Ta(CH3O)2(NH2)* → Ta(CH3O)2(NH)* + H* on the N-terminated ε-TaN(10-11) surface
functional: rev-vdW-DF2
remark: the barrier may be too low, as DFT didn't follow the whole path
N-H bond length in the transition state (breaking bond): 1.32 Å
imaginary frequency of the transition state (magnitude, rigid slab): 1297 cm-1
q_Bader(ads) at the TS: -0.20 e
zero-point energy contribution to the forward activation barrier: -0.19 eV